Calculated properties

When a C atom (in C6H17HfN2O; bonded to 3 H and C; one of 2 alike) of the adsorbed product of the step O-Hf(NEtMe)3* + H2O → O-Hf(NEtMe)2(OH)* + HNEtMe (earlier: Hf(NEtMe)4 binds at O-H and loses NEtMe as HNEtMe) on hydroxylated m-HfO$_{2}$(001) at a bridging OH coverage of 7.6 nm⁻² (surface coverage 0.95 nm⁻²) is calculated with HSE06 ΔSCF on r2SCAN+rVV10 geometries (remark: not checked against measurements; the product may have lower forms), the shift in C 1s binding energy from that of C bonded to 3 H and another C in tetrakis(ethylmethylamino)hafnium vapour is -0.56 eV. When a C atom (in C5H14InO; bonded to 3 H and C; one of 2 alike) of reacted InMe2(OiPr) (turned into C5H14InO (with H from the slab, on O)) on α-cristobalite SiO$_{2}$(101) surface with 4.9 single silanol groups per nm² (surface coverage 0.61 nm⁻²) is calculated with r2SCAN ΔSCF on r2SCAN+rVV10 geometries (remark: not checked against measurements; other products may be lower), the core-level C 1s binding-energy shift (relative to C bonded to 3 H and C in gaseous InMe2(OiPr)) is 0.82 eV, the initial-state part of the C 1s shift (relative to C bonded to 3 H and C in gaseous InMe2(OiPr)) is 1.41 eV and the final-state (screening) part of the C 1s shift (relative to C bonded to 3 H and C in gaseous InMe2(OiPr)) is -0.59 eV. We ran r2SCAN ΔSCF on r2SCAN+rVV10 geometries on a C atom (in C13H17HfO; bonded to 3 H and C; 6.1 Å above the adsorbate-free surface's top heavy atom) of the adsorbed product of the step Si-H* + Hf(MeCp)2Me(OMe) → Si-Hf(MeCp)2(OMe)* + CH4 on H–Si(100)(2×1) with one Si–H bond per dimer atom (surface coverage 0.85 nm⁻²) (remark: not checked against measurements; the product may have lower forms) and found that its core-level C 1s binding-energy shift (relative to C bonded to 3 H and C in gaseous Hf(MeCp)2Me(OMe)) is 0.26 eV, its initial-state part of the C 1s shift (relative to C bonded to 3 H and C in gaseous Hf(MeCp)2Me(OMe)) is 1.27 eV and its final-state (screening) part of the C 1s shift (relative to C bonded to 3 H and C in gaseous Hf(MeCp)2Me(OMe)) is -1.01 eV. We ran r2SCAN ΔSCF on r2SCAN+rVV10 geometries on a C atom (bonded to 3 H and C) of intact adsorbed BuSH on 0.25 ML O(hcp)/Ru(0001)-(2×2) (surface coverage 0.99 nm⁻²) (remark: not checked against measurements) and found that its core-level C 1s binding-energy shift (relative to C bonded to 3 H and C in gaseous BuSH, after adding the adsorbate-free surface's work function) is -1.13 eV, its initial-state part of the C 1s shift (relative to C bonded to 3 H and C in gaseous BuSH, after adding the adsorbate-free surface's work function) is 1.01 eV and its final-state (screening) part of the C 1s shift (relative to C bonded to 3 H and C in gaseous BuSH, after adding the adsorbate-free surface's work function) is -2.14 eV. When a C atom (bonded to 3 Si at 1.88 Å; 0.0 Å from the defect's centre; 0.4 Å into the amorphous SiO2 from the interface at the Si face (0001) of 4H-SiC) at a C dangling bond (backed by three Si, a C adatom on the hollow site) (charge -1; 0.4 Å into the amorphous SiO2 from the interface at the Si face (0001) of 4H-SiC) in a stack of SiO$_{2}$ on the polar planes of SiC (4H polytype, model 3) is calculated with r2SCAN ΔSCF on HSE06 geometries (remark: atoms' shifts narrowly missed their lab check; one small model of the interface), the C 1s binding energy shift with respect to the same atom without the defect is -1.96 eV. We ran r2SCAN ΔSCF on r2SCAN+rVV10 geometries on a C atom (in C4H8O; bonded to H, C and O, and to O of the surface) of reacted butanal (turned into C4H9O2 (with OH from the slab, on Ti)) on (111) surface of TiN with a full oxygen overlayer where the next nitrogen layer would lie and hydrogen on every third oxygen atom (surface coverage 1.08 nm⁻²) (remark: not checked against measurements; an idealized termination; other products may be lower) and found that its core-level C 1s binding-energy shift (relative to C bonded to H, O and C in gaseous butanal, after adding the adsorbate-free surface's work function) is -2.58 eV, its initial-state part of the C 1s shift (relative to C bonded to H, O and C in gaseous butanal, after adding the adsorbate-free surface's work function) is 0.08 eV and its final-state (screening) part of the C 1s shift (relative to C bonded to H, O and C in gaseous butanal, after adding the adsorbate-free surface's work function) is -2.66 eV. When a complex of boron at the carbon position and a carbon monovacancy (BC–VC) in 4H-silicon carbide (4H polytype, charge +1, on the C site with 4 Si at 1.89 Å, atom: C with 4 Si at 1.84 to 1.93 Å, 3.1 Å from the defect) is calculated with PBEsol ΔSCF on r2SCAN geometries (remark: such values missed their lab check), the C 1s core-level shift relative to the same site in the perfect crystal is 0.61 eV and the C 1s XPS chemical shift vs. the mean of all carbon sites in the defect-free crystal is 0.59 eV. When a C atom (bonded to 2 H, C and Al; C-C 1.54 Å, C-Al 1.99 Å) of intact adsorbed AlEt3 on clean α-Al$_{2}$O$_{3}$(0001) (surface coverage 0.73 nm⁻²) is calculated with r2SCAN ΔSCF on r2SCAN+rVV10 geometries (remark: not checked against measurements; at best metastable, as a reacted form is lower), the ΔBE(C 1s) vs. C bonded to 2 H, C and Al in AlEt3(g) is -0.72 eV, the initial-state part of the C 1s shift (relative to C bonded to 2 H, C and Al in gaseous AlEt3) is 0.15 eV and the final-state (screening) part of the C 1s shift (relative to C bonded to 2 H, C and Al in gaseous AlEt3) is -0.87 eV. We ran PBEsol ΔSCF on r2SCAN+rVV10 geometries on a C atom (bonded to H, 2 C and Hf; C-C 1.41 to 1.42 Å, C-Hf 2.53 Å; one of 5 alike) of intact adsorbed HfCp2Me2 on uncovered (110) face of molybdenum (surface coverage 0.89 nm⁻²) (remark: not checked against measurements; partly dissociated, with a bond stretched by over 18%; at best metastable, as a reacted form is lower) and found that its core-level C 1s binding-energy shift (relative to C bonded to H, 2 C and Hf in gaseous HfCp2Me2, after adding the adsorbate-free surface's work function) is -0.50 eV. When a C atom (in C13H17HfO; bonded to 3 C and Hf; one of 2 alike) of the adsorbed product of the step N-H* + Hf(MeCp)2Me(OMe) → N-Hf(MeCp)2(OMe)* + CH4 on β-Si$_{3}$N$_{4}$ (0001) facet functionalized with NH$_{2}$ at 6.0/nm² and NH at 6.0/nm² (surface coverage 0.67 nm⁻²) is calculated with PBEsol ΔSCF on r2SCAN+rVV10 geometries (remark: not checked against measurements; the product may have lower forms), the core-level C 1s binding-energy shift (relative to C bonded to 3 C and Hf in gaseous Hf(MeCp)2Me(OMe)) is -0.94 eV. When a C atom (in C5HF6O2; bonded to H and 2 C) of reacted hexafluoroacetylacetone (enol) (split into C5HF6O2 (on Ti) and H (on O)) on bare, unpassivated (101) surface of the anatase polymorph of TiO$_{2}$ (surface coverage 0.86 nm⁻²) is calculated with r2SCAN ΔSCF on r2SCAN+rVV10 geometries (remark: not checked against measurements; other products may be lower), the C 1s core-electron binding energy shift (ΔCEBE) relative to C bonded to H and 2 C in the free Hhfac molecule is -1.53 eV, the initial-state part of the C 1s shift (relative to C bonded to H and 2 C in gaseous Hhfac) is -0.10 eV and the final-state (screening) part of the C 1s shift (relative to C bonded to H and 2 C in gaseous Hhfac) is -1.43 eV. When a C atom (bonded to H and 2 C, and to Si of the surface) of intact adsorbed thiophene on clean (010) face of orthorhombic NiSi (Pnma, shortest axis b) (surface coverage 0.89 nm⁻²) is calculated with r2SCAN ΔSCF on r2SCAN+rVV10 geometries (remark: not checked against measurements; the thin slab distorts; the surface is metastable, as it has a lower form), the core-level C 1s binding-energy shift (relative to C bonded to H and 2 C in gaseous thiophene, after adding the adsorbate-free surface's work function) is -1.28 eV, the initial-state part of the C 1s shift (relative to C bonded to H and 2 C in gaseous thiophene, after adding the adsorbate-free surface's work function) is 1.38 eV and the final-state (screening) part of the C 1s shift (relative to C bonded to H and 2 C in gaseous thiophene, after adding the adsorbate-free surface's work function) is -2.66 eV. We ran r2SCAN ΔSCF on r2SCAN+rVV10 geometries on a C atom (bonded to 2 H and C, and to Ir of the surface) of intact adsorbed AlEt3 on bare Ir(111) (coverage 0.98 per nm²) (remark: not checked against measurements; partly dissociated, with a bond stretched by over 18%) and found that its core-level C 1s binding-energy shift (relative to C bonded to 2 H, C and Al in gaseous AlEt3, after adding the adsorbate-free surface's work function) is 0.10 eV, its initial-state part of the C 1s shift (relative to C bonded to 2 H, C and Al in gaseous AlEt3, after adding the adsorbate-free surface's work function) is 2.94 eV and its final-state (screening) part of the C 1s shift (relative to C bonded to 2 H, C and Al in gaseous AlEt3, after adding the adsorbate-free surface's work function) is -2.84 eV. We ran PBEsol ΔSCF on r2SCAN+rVV10 geometries on a C atom (bonded to H and 2 C, and to Co of the surface; one of 2 alike) of intact adsorbed pyrrole on uncovered (0001) face of cobalt (surface coverage 1.19 nm⁻²) (remark: not checked against measurements) and found that its core-level C 1s binding-energy shift (relative to C bonded to H and 2 C in gaseous pyrrole, after adding the adsorbate-free surface's work function) is -0.35 eV. We ran r2SCAN ΔSCF on r2SCAN+rVV10 geometries on a C atom (bonded to H and 2 C; one of 4 alike) of intact adsorbed benzotriazole on clean (110) surface of NiAl (surface coverage 1.08 nm⁻²) (remark: not checked against measurements) and found that its core-level C 1s binding-energy shift (relative to C bonded to H and 2 C in gaseous benzotriazole, 1.38 and 1.40 Å from its heavy neighbours, after adding the adsorbate-free surface's work function) is -1.22 eV, its initial-state part of the C 1s shift (relative to C bonded to H and 2 C in gaseous benzotriazole, 1.38 and 1.40 Å from its heavy neighbours, after adding the adsorbate-free surface's work function) is 1.49 eV and its final-state (screening) part of the C 1s shift (relative to C bonded to H and 2 C in gaseous benzotriazole, 1.38 and 1.40 Å from its heavy neighbours, after adding the adsorbate-free surface's work function) is -2.71 eV.